Calculated properties

According to r2SCAN meta-GGA, Ir2Sn3 [C2/c] has a mean Bader charge (Ir) of -1.11 e and a mean Bader charge (Sn) of 0.74 e.

According to r2SCAN+U, LiFeSiO4 [Pc] has an electrons per atom (filled shells, Fe 3d) of 5.7, a band centre from the valence band top (filled shells, Fe 3d) of -5.06 eV, an electrons per atom (filled shells, Si 3p) of 0.9, a band centre from the valence band top (filled shells, Si 3p) of -3.87 eV, an electrons per atom (filled shells, O 2p) of 5.2 and a band centre from the valence band top (filled shells, O 2p) of -2.34 eV.

According to r2SCAN meta-GGA, CrRu4Ga3 [I4/mmm] has a mean interband ε2 from 800 to 2500 nm of 28.

According to r2SCAN+rVV10, C4H6N7NaO2 [P21/c] has a hole mass (along b) of 2.0 m_e.

At the r2SCAN meta-GGA level, Ni5InAs [P4/mmm] shows a bulk modulus of 175 GPa.

According to r2SCAN+rVV10, CsHBrF [Pm] has a mean Bader basin volume (Cs) of 37.1 Å³, a mean Bader basin volume (H) of 1.6 Å³, a mean Bader basin volume (Br) of 41.9 Å³ and a mean Bader basin volume (F) of 17.3 Å³.

At the HSE06 hybrid DFT level, Sr2Mn(CO3)F5 [P21/c] shows a calculated band gap of 3.4 eV.

According to r2SCAN meta-GGA, Cu2NiSn3S8 [R-3m] has a nearest neighbours (Cu–S) of 2.30 Å, a nearest neighbours (Ni–S) of 2.46 Å and a nearest neighbours (Sn–S) of 2.55 Å.

At the r2SCAN meta-GGA level, SrPdS2 [Cmcm] shows a volume of 24 Å³/atom.

According to HSE06 hybrid DFT, C26H26O8 [P-1] has a calculated least direct gap of 3.90 eV and a calculated band gap with spin-orbit coupling of 3.90 eV.

According to r2SCAN+rVV10, C6H10O [P212121] has a mean Bader charge (C) of 0.17 e, a mean Bader charge (H) of 0.02 e and a mean Bader charge (O) of -1.22 e.

At the r2SCAN meta-GGA level, Mg2Ni2RhZn5 [P4/mbm] shows an interband ε2 (0.5 eV) of 78, an interband ε2 (0.75 eV) of 37, an interband ε2 (1 eV) of 20, an interband ε2 (1.25 eV) of 17, an interband ε2 (1.5 eV) of 15 and an interband ε2 (2 eV) of 17.